Calculations on Fm-3m SrO(100) on I-43d Bi4Ge3O12(100) with r²SCAN+rVV10 yield a work of separation of 1.21 J m-2, a shortest interfacial contact distance of 1.78 Å and an interface dipole potential step ΔV of -2.30 eV.
Calculations on cubic Al(100) grown on tetragonal HfO$_2$(001) with r²SCAN+rVV10 (remark: this method failed a lab check: work of separation) yield a work of separation of 1.08 J m-2.